Simulation summary

InAl4As4Sb (Imm2) / DFT (LDA) / cell volume per atom: 24.5 A^3/atom
Sr2HfTiO6 (Fm-3m) / DFT-PBE / formation energy: -3.20 eV per atom
Rh2Cu (I4/mcm), (101) surface, 3.7 Å film / MACE-MPA-0 (machine-learned potential) / specific surface energy: 1.41 J/m²
Al8As7Sb (C2) / r2SCAN+rVV10 / theoretical largest E_g near the Fermi energy: 1.582 eV / theoretical E_LUMO − E_HOMO: 1.582 eV
wurtzite GaN, substitutional C impurity at the N site, under -0.75% of biaxial strain in the (0001) plane, 1 in 18 / MACE-MPA-0 (machine-learned potential) / substitutional energy: 2.68 eV
ordered Zr0.5Ti0.5Si (P21/m), substitutional Al impurity at the Si site (next to 2 Si, 3 Ti and 4 Zr), 25% Al / DFT (r2SCAN) / lattice parameter along the a axis: 5.250 Å / unit cell dimension b: 3.717 Å / cell length c: 6.902 Å / average distance from the dopant site to its 9 nearest neighbors: 2.705 Å / atomic volume change ΔΩ/Ω_0: 3.316 %
Cr, (111) film, about 7 Å thick, with Mn for the outermost Cr / hybrid DFT (HSE06) (remark: doubtful) / maximum local spin moment: 4.013 μ_B
In2NAs (P3m1) / DFT-PBEsol / lattice parameter along the a axis: 3.878 Å / cell length c: 19.56 Å
ordered Sn0.5Ge0.5O2 (F222) / revTPSS / cell volume per atom: 12.4 A^3/atom
LaScSb (I4/mmm) / DFT-PBEsol / lattice parameter along the a axis: 4.482 Å / cell length c: 16.51 Å
Ge3C2 (Cm) / DFT-PBE / lattice parameter along the a axis: 19.45 Å / unit cell dimension b: 3.082 Å / cell length c: 4.866 Å / β angle of the conventional unit cell: 103.9 deg
VNbO4 (P-421m), (100) surface, 7.1 Å film / DFT-PBE / WF: 5.38 eV